First-principles data

1. self-trapped holes (a peroxide at charge +2) in amorphous InGaZnO4 of low density (5.24 g/cm³), on atoms within a few Å of an O site at the top of the valence band, originally bonded to Ga at 1.88 Å, Zn at 1.90 Å, In at 2.06 Å: DD-PBE0 (remark: a learned potential made the glass; not checked against measurements, and a related check on crystals missed; a single hole may be bound too weakly; one site in one model) charge-state transition level (+2/+1) under the CBM 1.93 eV, charge-state transition level (+1/0) under the CBM 2.30 eV, charge-state transition level (+2/+1) referenced to the VBM 1.67 eV, charge-state transition level (+1/0) referenced to the VBM 1.30 eV
2. RhMg₂ (I4/mmm, no. 139), r2SCAN-relaxed structure: LAK + Boltzmann transport with a constant relaxation time (remark: the same calculation in r2SCAN missed its lab check on Hall coefficients for a constant mean free path) 295 K ordinary Hall coeff. (low field, B along a, − for electrons, + for holes) 0.054 ×10⁻¹⁰ m³/C, R_H (ordinary, B → 0, B ∥ c, T = 295 K, negative if electron-like) 1.83 ×10⁻¹⁰ m³/C, direction-averaged initial slope dρ_H/dB of the ordinary Hall resistivity at 295 K (negative if electron-like) 0.647 ×10⁻¹⁰ m³/C
3. clean (110)-oriented RuAl surface, surface Al atom (bonded to 6 Ru and 4 Al, and to I of the adsorbate; 0.1 Å below the adsorbate-free surface's top heavy atom; one of 2 alike) beside intact adsorbed SiI4, coverage 1.00 × 10¹⁴ cm⁻²: r2SCAN ΔSCF on r2SCAN+rVV10 geometries (remark: its lab check passed, but had no case like this; at best metastable, as a reacted form is lower) Al 2p3/2 binding energy shift relative to the substrate peak 0.31 eV, initial-state part of BE(Al 2p3/2) − BE(substrate Al 2p3/2) 0.49 eV, Al 2p3/2 XPS shift due to final-state effects, measured from the substrate's own peak -0.18 eV
4. glassy Al₂O₃, one H2 molecule, site of lowest insertion energy in one supercell, nearest atom of the unperturbed glass 2.56 Å from its center, tightest contact H–O 2.28 Å: r2SCAN+rVV10 (remark: not checked against measurements; a learned potential made the glass) solution energy E_sol (gas-phase reference, negative = bound) 0.08 eV, zero-point energy correction to the solution energy 0.13 eV
5. Al,Ge-codoped polar orthorhombic (Pca2_1) Hf₀.₅Zr₀.₅O₂ with Al on 12.5% and Ge on 6.25% of the cation sites and compensating vacancies on 3.12% of the O sites, stress-free, Hf₁₃Zr₁₃Al₄Ge₂O₆₂ SQS supercell, one configuration: r2SCAN+rVV10 (remark: the polar phase is strongly distorted) CN_eff(Ge) 5.2, average first-shell bond length of Ge 1.893 Å, CN_eff(O) 2.9, average first-shell bond length of O 2.052 Å
6. Mo(110) surface with a 1/2 ML (2×1) oxygen overlayer in threefold sites, S atom (bonded to H and C, and to Mo of the surface) of intact adsorbed PhSH, coverage 0.89 × 10¹⁴ cm⁻²: r2SCAN ΔSCF on r2SCAN+rVV10 geometries (remark: not checked against measurements) core-level S 2p3/2 binding-energy shift (relative to S bonded to H and C in gaseous PhSH, after adding the adsorbate-free surface's work function) -0.39 eV, initial-state part of the S 2p3/2 shift (relative to S bonded to H and C in gaseous PhSH, after adding the adsorbate-free surface's work function) 2.20 eV, final-state (screening) part of the S 2p3/2 shift (relative to S bonded to H and C in gaseous PhSH, after adding the adsorbate-free surface's work function) -2.59 eV
7. Si dangling bond back-bonded to three Si atoms near the Al₂O₃/Si(001) interface, 0.5 Å into the Si from interface 2, the lower (001) face of Si against Al2O3, total charge +1, reaction: Si-H + H in a bond of the channel → bare Si + H2: r2SCAN (remark: one path at one site in one model; only H's modes are counted; the same calculation in HSE06 missed its lab check) zero-point energy contribution to the forward reaction barrier for hydrogen (¹H) -0.072 eV, zero-point energy contribution to the forward reaction barrier for deuterium -0.051 eV, ΔZPE of the reverse barrier with hydrogen -0.016 eV, zero-point energy correction to the reverse barrier for deuterium -0.012 eV, zero-point energy correction to the reaction energy, with hydrogen -0.056 eV, ΔE_ZPE (reaction, D) -0.040 eV
8. a single Mo adatom on Zr(0001): transition-state theory on RPBE with PBEsol's prefactor (remark: the same calculation in r2SCAN+rVV10 missed its lab check on barriers; the program warned about an electronic state; functionals disagree on its spin; the slab's magnetism may be an artefact) surface-diffusion hop rate per path, lowest-barrier direction, 25 °C 3.9e+06 s⁻¹, surface-diffusion hop rate per path, lowest-barrier direction, 100 °C 5.6e+07 s⁻¹, surface-diffusion hop rate per path, lowest-barrier direction, 250 °C 1.2e+09 s⁻¹, surface-diffusion hop rate per path, lowest-barrier direction, 400 °C 6.2e+09 s⁻¹
9. isolated neutral V–V diatomic system, spin treatment: unrestricted, state: lowest found: scalar-relativistic LDA (remark: unlike r2SCAN's) excess of α over β electrons at an interatomic distance of 1.3 Å 0.00
10. hydrogenated amorphous silicon carbide (SiC:H) with 42% H (modelled as Si40C44H60), reaction Si-CH3 + HF → Si-F + CH4 of one molecule with one Si-CH3 bond, at one 1.89 Å bond picked for a low product, with the attacked Si bonded to 4 C, and the leaving C to 3 H and 1 Si at angles of 104°, 109° and 122° to the bond, before the molecule comes: r2SCAN+rVV10 (remark: the glass is a bond-switching model) Bader charge on Si at the site of attack 2.79 e, net atomic charge of the leaving C from Bader analysis -0.72 e
11. gaseous RuH3, name: ruthenium trihydride: ωB97M-V//ωB97X-D3(BJ) positive-ion energy change on relaxing from the neutral's geometry (ion undergoes rearrangement) -1.31 eV
12. gaseous SbHCl, name: chlorohydridoantimony: binary-encounter-Bethe (BEB) theory on Hartree-Fock orbitals with an ωB97M-V threshold (remark: not checked against measurements) electron-impact total ionization cross section (TICS) at 10 eV 0.232 Å², electron-impact total ionization cross section (TICS) at 12 eV 0.738 Å², electron-impact total ionization cross section (TICS) at 15 eV 2.07 Å², electron-impact total ionization cross section (TICS) at 20 eV 4.20 Å², electron-impact total ionization cross section (TICS) at 30 eV 6.73 Å², electron-impact total ionization cross section (TICS) at 50 eV 8.26 Å²
13. ruthenium (0001) with 100% of its fcc hollows filled by adsorbed H, reaction HfCp(NMe2)3 → C11H22HfN3* + H* (by C-H scission; HfCp(NMe2)3 = (cyclopentadienyl)tris(dimethylamido)hafnium), 1.01 nm² supercell: RPBE//r2SCAN+rVV10 (remark: r2SCAN+rVV10 missed its lab check on barriers; a lower, reacted state exists) surface reaction barrier starting from the adsorbed state 1.23 eV
14. NiSi(010) without adsorbates, in the Pnma convention that takes b as the shortest axis, MoCl5 adsorbed, 1.13 nm² supercell: optB88-vdW//r2SCAN+rVV10 (remark: not checked against measurements; the slab has a lower form) molecular adsorption energy (negative if bound) -3.85 eV
15. α-cristobalite SiO2(101) with 4.9 single silanols per nm², reaction O-H* + SiH4 → O-SiH3* + H2 (first ligand exchange), 1.63 nm² cell: transition-state theory on HSE06-D3(BJ)//r2SCAN+rVV10 (remark: r2SCAN+rVV10 missed its lab check on barriers) log₁₀ of the rate of crossing the barrier from the gas, per free site, in s⁻¹, at p = 1 Torr and T = 100 °C -15.5, log₁₀ of the rate of crossing the barrier from the gas, per free site, in s⁻¹, at p = 1 Torr and T = 200 °C -11.7, log₁₀ of the rate of crossing the barrier from the gas, per free site, in s⁻¹, at p = 1 Torr and T = 300 °C -9.3, log₁₀ of the rate of crossing the barrier from the gas, per free site, in s⁻¹, at p = 1 Torr and T = 400 °C -7.5, log₁₀ of the first-order rate constant for reaction from the adsorbed state, in s⁻¹, at 100 °C -9.6, log₁₀ of the first-order rate constant for reaction from the adsorbed state, in s⁻¹, at 200 °C -5.3
16. pristine Cu(111), reaction Ru(EtCp)(NC4H4) → Ru(NC4H4)* + EtCp* (Ru(EtCp)(NC4H4) = (ethylcyclopentadienyl)(pyrrolyl)ruthenium), 0.88 nm² supercell: r2SCAN+rVV10 (remark: this method missed its lab check on barriers; a lower, reacted state exists; crowded by its periodic images; the saddle may be that of another motion) surface reaction barrier starting from the adsorbed state 2.41 eV
17. gas-phase negative ion formation via e⁻ + MoF₄(OH) → MoF₃(OH) + F⁻: ωB97M-V//ωB97X-D3(BJ) (remark: not checked against measurements) thermochemical threshold at 0 K 0.91 eV
18. gas-phase dissociation Ru(allyl)Cl(CO)3⁻ (rearranged) → RuCl(CO)3 + allyl⁻: ωB97M-V//ωB97X-D3(BJ) (remark: not checked against measurements) 0 K dissociation energy 3.12 eV
19. aqueous Ge-Si scission with F⁻ as the etching species (GeH₂(OH)-SiH₃ cluster for SiGe), 3 additional explicit water molecules, 1 M etchant, direct pathway without an adduct, not the lowest path found: LC-ωPBE-D3(BJ)/SMD//B3LYP-D4 (remark: this method missed its lab check; rough, as a constrained structure stands in for a saddle; ωB97M-V's barriers for Ge and SiGe are far above those from measured etch rates) effective activation Gibbs energy at 25 °C (maximum rise above the lowest preceding minimum, reactants included) 157.1 kJ mol⁻¹
20. protonolysis reaction NbF₅(g) + HI(g) → NbF₄I(g) + HF(g): CCSD(T)//ωB97X-D3(BJ) (remark: the same calculation in ωB97M-V missed its lab check on activation energies; its basis overbinds saddles with such heavy atoms, so the barrier is probably too low) enthalpy of the singlet transition state relative to the separated reactants at 298 K 39.4 kJ mol⁻¹
21. a-In–Ga–Zn–O with cation ratio In:Ga:Zn = 1:3:2, Ga atom (bonded to 4 O; 3.24 Å from the defect) at an O vacancy holding two H (charge 0; as two H on metals; the missing O was bonded to 2 In and 1 Ga; nearest metals In at 1.8 Å, Ga at 1.8 Å, In at 2.3 Å, Ga at 3.1 Å and Ga at 3.2 Å): HSE06 on r2SCAN geometries (remark: such values missed their lab check; a learned potential made the glass) gallium-71 quadrupolar coupling C_Q 23.7 MHz
22. wurtzite AlN (P63mc), Zr on Al's site next to a vacancy of Al, in its lowest form at each charge: HSE06 (remark: not checked against measurements) E_f(strained) − E_f(unstrained) for q = -1 at E_F = E_VBM, hydrostatic ΔV/V_0 = -1.5% 198 meV, E_f(strained) − E_f(unstrained) for q = -1 at E_F = E_VBM, hydrostatic ΔV/V_0 = +1.5% -206 meV, formation energy at -2% (001) biaxial strain relative to the unstrained crystal, charge state -1, Fermi level at the valence band maximum 906 meV, formation energy at +2% (001) biaxial strain relative to the unstrained crystal, charge state -1, Fermi level at the valence band maximum -999 meV, change in defect formation energy at -1% strain under uniaxial stress along [100] for charge state -1, most favorable orientation, Fermi level at the VBM 157 meV, change in defect formation energy at +1% strain under uniaxial stress along [100] for charge state -1, most favorable orientation, Fermi level at the VBM -186 meV
23. the gas-phase reaction Ti(NMe2)4 + H2 → TiH(NMe2)3 + HNMe2: r2SCAN-D4//PBE0-D3(BJ) (remark: not checked against measurements) reaction enthalpy at 298 K 95.6 kJ mol⁻¹
24. gas-phase dissociative electron attachment e⁻ + InMe(CF3) → In(CF3)⁻ + CH3: ωB97M-V//ωB97X-D3(BJ) (remark: not checked against measurements) thermochemical threshold at 0 K 0.21 eV